{"formula": "Ni6SnSb", "sg": "Pmm2", "case": "121Sb Mössbauer spectrum", "xc": "DFT (r2SCAN)", "isomer shift against InSb (Sb) [mm/s]": 3.63, "quadrupole coupling (Sb) [mm/s]": -0.75, "field gradient Vzz (Sb) [×10²¹ V/m²]": 1.71, "field gradient's asymmetry (Sb)": 0.12}
{"formula": "MgIrSb", "sg": "F-43m", "case": "121Sb Mössbauer spectrum", "xc": "DFT (r2SCAN)", "isomer shift against InSb (Sb) [mm/s]": 2.04, "quadrupole coupling (Sb) [mm/s]": 0.00}
{"formula": "SrCu4Sb2", "sg": "R-3m", "case": "121Sb Mössbauer spectrum", "xc": "DFT (r2SCAN)", "isomer shift against InSb (Sb) [mm/s]": 1.62}
{"formula": "K3Sb2Cl9", "sg": "P-3m1", "case": "121Sb Mössbauer spectrum", "xc": "r²SCAN+rVV10", "isomer shift against InSb (Sb) [mm/s]": -9.64, "quadrupole coupling (Sb) [mm/s]": 2.09, "field gradient Vzz (Sb) [×10²¹ V/m²]": -4.76, "field gradient's asymmetry (Sb)": 0.00}